Computed values

With DFT-PBEsol, we obtain for Mg2Rh6C(111) in Fm-3m (13.6 Å thick layer) a surface energy of 2.1 J/m².